Computed values

MACE-MPA-0 (machine-learned potential) predicts that Sc2LiCu2 in I4/mmm (remark: without LO-TO splitting) has a highest zone-center phonon of 300 cm⁻¹.
PET-OMAD-S (machine-learned potential) predicts that MgHgPb2P4 in I-4 (remark: without LO-TO splitting) has a highest zone-center phonon of 349 cm⁻¹.
PET-MAD-S 1.6 (machine-learned potential) predicts that Zn4SSe2Te in Pmm2 (remark: without LO-TO splitting) has a highest zone-center phonon of 297 cm⁻¹.
PET-OMat-S (machine-learned potential) gives cubic AlFeMn6O2 in Fm-3m (remark: without LO-TO splitting) a highest zone-center phonon of 366 cm⁻¹.